First-principles data

RuAl [Pm-3m, no. 221], Ir diffusion via vacancies, substitutional on the Ru site, paired with a Ru vacancy, chemical potentials limited by the elemental phases or spontaneous vacancy formation, competing compounds neglected by RPBE on r2SCAN geometries (remark: the same calculation in r2SCAN missed its lab check; diffusion in real samples may be far faster) -> diffusion activation energy at the equilibrium vacancy concentration under Ru-rich conditions 3.98 eV, diffusion activation energy at the equilibrium vacancy concentration under Al-rich conditions 2.72 eV